DFT results

## LaMnAgSi2 [I-4m2, no. 119]
DFT-r2SCAN results
L* value: 74
a* value: 1
b*: -2
C*ab: 2